First-principles data

HISS gives Pt at the Rh position in SrRhNiGa₂ (I4̄m2) (substituted fraction x = 1/5) a density of states within about 0.4 eV of the Fermi level of 0.319 states/eV per atom.
SOGGA11 predicts that a neutral vanadium vacancy (next to 13 V and 1 Zn) in V₈Zn (I4/mmm) (27-atom supercell) has a density of states within about 0.4 eV of the Fermi level of 1.288 states/eV per atom.
r2SCAN+SOC predicts that IrAg2Zn8 (Immm) has a density of states within about 0.4 eV of the Fermi level of 0.253 states/eV per atom.
r²SCAN predicts that a neutral Zr vacancy (15-fold site) in MgZr₃N (Cmcm) (30-atom supercell) has a density of states within about 0.4 eV of the Fermi level of 0.652 states/eV per atom.
r2SCAN+rVV10 gives Fe substituting for Ti in Ti2InN (P63/mmc) (1 in 16) a density of states within about 0.4 eV of the Fermi level of 0.492 states/eV per atom, a spin polarisation near the Fermi level of -8.33 %, a net spin moment of the cell of 2.605 μB and a largest spin moment on one atom of 2.885 μB.
r²SCAN gives a neutral Ta antisite on the W site (site 2 of 6) in TaNbW₁₄ (Cmmm) (32-atom supercell) a density of states within about 0.4 eV of the Fermi level of 0.366 states/eV per atom.
HISS gives a neutral C vacancy (site 3 of 3) in Ti₆C₅O (C2/m) (36-atom supercell) a density of states within about 0.4 eV of the Fermi level of 0.189 states/eV per atom.
GGA-PBEsol predicts that Hf at the Ca position (8-fold site) in Ca₄MgAg₅ (P4/mmm) (substituted fraction x = 1/16) has a density of states within about 0.4 eV of the Fermi level of 0.585 states/eV per atom.
HISS gives TiTa₅ (P2₁/m) a density of states within about 0.4 eV of the Fermi level of 1.062 states/eV per atom.
rev-vdW-DF2 gives a neutral B interstitial defect in Sr₂RuRhSi₂ (P4̄m2) (24-atom supercell) a density of states within about 0.4 eV of the Fermi level of 0.451 states/eV per atom.
GGA-PBEsol gives Nb at the Ta position in TaSi₃C₄ (Amm2) (substituted fraction x = 1/4) a density of states within about 0.4 eV of the Fermi level of 0.282 states/eV per atom.
r2SCAN+rVV10 predicts that Fe substituting for Ru (site 3 of 3) in Ru5NiAl6 (P4/mmm) (1 in 20) has a density of states within about 0.4 eV of the Fermi level of 0.569 states/eV per atom, a spin polarisation near the Fermi level of -4.50 % and a largest spin moment on one atom of 2.751 μB.
LDA gives Ni at the Al position in Zr₂FeAl₃ (P6₃/mmc) (substituted fraction x = 1/18) (remark: not the ground state) a density of states within about 0.4 eV of the Fermi level of 0.902 states/eV per atom, a net spin moment of the cell of 0.004 μB and a largest spin moment on one atom of 0.035 μB.
r²SCAN gives Sn at the Ga position in Y₂GaSi₂ (P4/mbm) (substituted fraction x = 1/6) a density of states within about 0.4 eV of the Fermi level of 0.353 states/eV per atom.
BLYP gives As at the Ir position (site 1 of 2) in TaIr (Pmma) (substituted fraction x = 1/12) a density of states within about 0.4 eV of the Fermi level of 0.729 states/eV per atom.
SCAN+rVV10 gives a neutral Mg vacancy (site 5 of 5) in Mg₁₅Sc (P6̄m2) (48-atom supercell) a density of states within about 0.4 eV of the Fermi level of 0.472 states/eV per atom.